compound	symmetry	theory	remark	formation enthalpy [eV per atom]
tetragonal La<sub>3</sub>N<sub>3</sub>Zn	P4/mmm	r2SCAN+SOC	-	-1.2
Ba2SrIn2AsP3	Cm	r2SCAN+D3(BJ)	-	-1.0
TaCuAl	I4mm	RPA@r2SCAN	-	-0.2
rhombohedral PSiTl	R3m	r²SCAN	-	0.2
monoclinic BaC<sub>2</sub>N<sub>2</sub>S<sub>2</sub>	C2/c	r²SCAN	-	-0.6
Pb2Ge2SeTe3	R-3m	GGA-PBEsol	-	-0.2
ZnPdP	F-43m	r²SCAN	-	-0.2
MgAl2TiO6	R-3	GGA-PBEsol	-	-3.0
hexagonal AlIrLa	P-62m	HSE06	doubtful: it includes the strain energy of another functional's geometry	-0.9
tetragonal CN<sub>3</sub>Nb<sub>2</sub>Ti<sub>2</sub>	P4mm	OFR2	doubtful: it includes the strain energy of another functional's geometry	-1.4
cubic GaLa<sub>3</sub>O	Pm-3m	WC	-	-1.4
tetragonal Pd<sub>2</sub>Sc<sub>3</sub>Zn	P4/mmm	rev-vdW-DF2	doubtful: it includes the strain energy of another functional's geometry	-0.8